Simulation summary

compound; method; γ_SFE (pure host metal) [mJ/m²]; volume misfit of the solute atom [Å³]
Cu with Te in solid solution; r²SCAN; 51.1; 13.4